Compound; System; Functional; Remark; Estimated outward translational kinetic energy of emitted SiCl far from the surface, given a recoil of 10.19 eV [eV]; Estimated outward translational kinetic energy of emitted SiCl far from the surface, given a recoil of 11.38 eV [eV]
(OH + H)/Si(100)-(2×1) (one pair per dimer, all OH on one side of the row, then OH → Cl at 3.4 nm⁻²); recoil ejection of SiCl from the surface, recoil group: whole SiCl, direction: outward normal, Si-Si bonds to surface: 3, depth of group's Si below highest atom: 1.95 Å, cell: 1.18 nm², temperature: 0 K; r2SCAN molecular dynamics; not checked against measurements; 0.61; 2.80